- LaYZnAl (F-43m), neutral Al-on-Y antisite, 32-atom cell: BLYP mean density of states in a window of roughly ±0.4 eV centred on E<sub>F</sub> 0.787 states/eV per atom
- monoclinic Sc<sub>4</sub>BiAsSe<sub>2</sub> (P2/m), point defect P<sub>Se</sub> (site 2 of 2), substitution level 1/8: LDA mean density of states in a window of roughly ±0.4 eV centred on E<sub>F</sub> 0.446 states/eV per atom
- trigonal HfZrC (P3m1), point defect N<sub>C</sub>, substitution level 1/9: r2SCAN mean density of states in a window of roughly ±0.4 eV centred on E<sub>F</sub> 0.697 states/eV per atom
- monoclinic Y<sub>3</sub>Ag<sub>2</sub>Al<sub>7</sub> (C2/m), point defect Zn<sub>Al</sub> (6-fold site), substitution level 1/21: PBEsol mean density of states in a window of roughly ±0.4 eV centred on E<sub>F</sub> 0.399 states/eV per atom
- hexagonal Sr<sub>5</sub>Ga<sub>5</sub>Bi (P-6m2), point defect In<sub>Bi</sub>, substitution level 1/4: r2SCAN+SOC mean density of states in a window of roughly ±0.4 eV centred on E<sub>F</sub> 0.276 states/eV per atom
- monoclinic Ag<sub>5</sub>Al<sub>7</sub> (P2/m): r2SCAN mean density of states in a window of roughly ±0.4 eV centred on E<sub>F</sub> 0.321 states/eV per atom
- trigonal Sc<sub>3</sub>HfSn<sub>2</sub>C<sub>2</sub> (P3m1), neutral point defect V<sub>Sc</sub> (site 3 of 3), 32-site supercell: optB88-vdW mean density of states in a window of roughly ±0.4 eV centred on E<sub>F</sub> 0.374 states/eV per atom
- hexagonal LaIr<sub>3</sub>Ni<sub>2</sub> (P6/mmm), neutral point defect La<sub>Ni</sub>, 36-site supercell: PBEsol mean density of states in a window of roughly ±0.4 eV centred on E<sub>F</sub> 0.878 states/eV per atom
- tetragonal Nb<sub>3</sub>Si<sub>2</sub> (P4/mbm), point defect Re<sub>Si</sub>, substitution level 1/12: r2SCAN+SOC mean density of states in a window of roughly ±0.4 eV centred on E<sub>F</sub> 0.501 states/eV per atom
- orthorhombic Hf<sub>4</sub>FeCu<sub>3</sub> (Pmmm), point defect Cd<sub>Cu</sub> (next to 4 Cu, 2 Fe and 8 Hf), substitution level 1/12: HSE06 (remark: doubtful: the cells may differ in a second way, such as a distortion that only some of them made, so their differences needn't come from the stated change) mean density of states in a window of roughly ±0.4 eV centred on E<sub>F</sub> 0.567 states/eV per atom
- orthorhombic Ca<sub>6</sub>Zn<sub>5</sub>Ga (Cmmm), neutral point defect V<sub>Ca</sub> (next to 1 Ga and 7 Zn), 36-site supercell: HSE06 mean density of states in a window of roughly ±0.4 eV centred on E<sub>F</sub> 0.489 states/eV per atom
- monoclinic ZrW<sub>6</sub>B<sub>7</sub> (C2/c), distant pair: BEEF-vdW mean density of states in a window of roughly ±0.4 eV centred on E<sub>F</sub> 0.364 states/eV per atom
- Ca2AgCu4As3 (P-4m2), neutral Ca vacancy, 30-atom cell: PBEsol mean density of states in a window of roughly ±0.4 eV centred on E<sub>F</sub> 0.314 states/eV per atom
- tetragonal Ca<sub>2</sub>PtPd<sub>3</sub>Al<sub>4</sub> (P-4m2), neutral point defect C<sub>i</sub>, 30-site supercell: optB88-vdW mean density of states in a window of roughly ±0.4 eV centred on E<sub>F</sub> 0.445 states/eV per atom
- orthorhombic ZrNbTiGe<sub>2</sub> (Cmmm): LDA mean density of states in a window of roughly ±0.4 eV centred on E<sub>F</sub> 0.665 states/eV per atom
- Mg2Rh (P-62m), Li substituting for Mg (12-fold site), 1 in 18: r2SCAN mean density of states in a window of roughly ±0.4 eV centred on E<sub>F</sub> 0.333 states/eV per atom
- rhombohedral CaYSeS (R3m), neutral point defect Ca<sub>Y</sub>, 28-site supercell: r2SCAN mean density of states in a window of roughly ±0.4 eV centred on E<sub>F</sub> 0.326 states/eV per atom
- tetragonal TiAl<sub>2</sub> (I4/mmm), point defect Pb<sub>Al</sub>, substitution level 1/18: WC mean density of states in a window of roughly ±0.4 eV centred on E<sub>F</sub> 0.627 states/eV per atom
- tetragonal TiMo<sub>2</sub>Al<sub>2</sub> (P4/mbm), neutral point defect B<sub>i</sub>, 30-site supercell: LDA mean density of states in a window of roughly ±0.4 eV centred on E<sub>F</sub> 0.531 states/eV per atom
- orthorhombic Y<sub>6</sub>Zn<sub>5</sub>Sn (Immm): HSE06 mean density of states in a window of roughly ±0.4 eV centred on E<sub>F</sub> 0.553 states/eV per atom
- orthorhombic ordered SrMg<sub>0.25</sub>Zn<sub>0.75</sub> (Pmm2): r2SCAN mean density of states in a window of roughly ±0.4 eV centred on E<sub>F</sub> 0.850 states/eV per atom
- Ca2Mg2Ag5Au3In4 (Cm): PBEsol mean density of states in a window of roughly ±0.4 eV centred on E<sub>F</sub> 0.332 states/eV per atom, mixing energy relative to CaMgAu<sub>4</sub>In<sub>2</sub> and CaMgAg<sub>4</sub>In<sub>2</sub> in the R-3m structure -6.402 meV/atom
- MgHf4S8 (C2/m), N substituting for S (site 2 of 3), 1 in 16: HSE06 mean density of states in a window of roughly ±0.4 eV centred on E<sub>F</sub> 0.265 states/eV per atom
- Ti3C2As (P63/mmc), Si substituting for C, 1 in 16: v2-sregTM mean density of states in a window of roughly ±0.4 eV centred on E<sub>F</sub> 0.426 states/eV per atom